crystal & space group & system & method & remark & E_vac − EF [eV] \\
\hline
lanthanum palladium gold germanide (LaPdAuGe₂) & - & film, in (100) orientation,, ~9 Å thick, indexed on the ordered crystal's axes, outermost Au replaced by Cd & r²SCAN & - & 4.10 \\
NbW3Mo & Fmm2 & (010) surface, 9.0 Å film & r²SCAN & - & 4.72 \\
Pd2Te2SeS & - & Br substituting for Se in a sheet, 1 in 4 & LDA & doubtful & 6.18 \\
LaRh2SbAs & P4/nmm & (100) surface, 4.4 Å film & vdW-DF-C09 & - & 3.75 \\
Ru-Rh-Ni-Al compound RuRh₂NiAl₄ & P4mm, no. 99 & (110) face, t_film = 4.2 Å & GGA-PBEsol & - & 4.80 \\
Au-Zn-Al compound Au₂Zn₂Al & - & film, in (010) orientation,, slab thickness of about 14 Å, surface indexed in the ordered cell & r²SCAN & - & 4.43 \\
Sr-Pd-Au-Sn compound SrPdAuSn₂ & P4/nmm, no. 129 & (100) face, t_film = 7.0 Å & HSE & - & 3.78 \\
TaNi3 & - & (0001) film, about 13 Å thick & HSE & - & 5.03 \\